ferroelectric t-PbZr0.5Ti0.5O3(001) (P4mm) between (001)-oriented aluminum plates with no voltage across them (16 cation planes thick, ending in (Zr,Ti)O2 below and PbO above, ordered alloy, fcc Al strained to fit the film, abrupt single-domain model, polarized away from the top interface) was studied in r2SCAN+rVV10 (remark: not checked against measurements), where its out-of-plane polarization of the mid-film structure, evaluated at zero field equals 81.0 μC/cm2, its electric displacement at the centre of the film equals 80.0 μC/cm2, its through-thickness strain in the middle of the film relative to bulk strained to the same in-plane lattice equals -0.3 % and its bulk value of the average out-of-plane cation–anion polar shift equals 0.42 Å.
a Pca2_1 Hf0.5Zr0.5O2(111) ferroelectric capacitor with Rh(111) electrodes under short-circuit boundary conditions (6 cation planes thick, ordered alloy, fcc Rh strained to fit the film, abrupt single-domain model, polarization counted from cubic fluorite, with 1/2 O removed and 1/2 N added for each outermost cation at its top interface, polarized away from the top interface) was studied in r2SCAN+rVV10 (remark: not checked against measurements), where its zero-field out-of-plane polarisation of the structure at the film centre, referenced to the cubic fluorite phase equals 34.5 μC/cm2, its electric displacement at the centre of the film equals 35.6 μC/cm2, its through-thickness strain in the middle of the film relative to bulk strained to the same in-plane lattice equals -0.1 % and its bulk value of the average out-of-plane cation–anion polar shift equals 0.17 Å.
Within r2SCAN+rVV10, an MFM capacitor at V = 0 (film: Pca21 ZrO2 (001), both electrodes: TiN (111) with Ti termination) (8 cation planes thick, rock-salt TiN strained to fit the film, abrupt single-domain model, polarization counted from cubic fluorite, with 1 O added for each outermost cation at its top interface, polarized away from the top interface) (remark: not checked against measurements) is found to have a zero-field out-of-plane polarisation of the structure at the film centre, referenced to the cubic fluorite phase of 44.3 μC/cm2, an electric displacement at the centre of the film of 42.3 μC/cm2, a through-thickness strain in the middle of the film relative to bulk strained to the same in-plane lattice of 0.2 % and a bulk value of the average out-of-plane cation–anion polar shift of 0.29 Å.
a wurtzite-structured AlN(0001) thin film with ruthenium (0001) top and bottom electrodes shorted together (8 cation planes thick, hcp Ru strained to fit the film, abrupt single-domain model, with 1/3 N removed for each outermost cation at its top interface, polarized toward the top interface) was studied in r2SCAN+rVV10 (remark: not checked against measurements), where its zero-field out-of-plane polarisation of the structure at the film centre, referenced to the layered hexagonal structure equals 127.8 μC/cm2, its electric displacement at the centre of the film equals 122.0 μC/cm2, its through-thickness strain in the middle of the film relative to bulk strained to the same in-plane lattice equals -0.6 % and its bulk value of the average out-of-plane cation–anion polar shift equals 0.59 Å.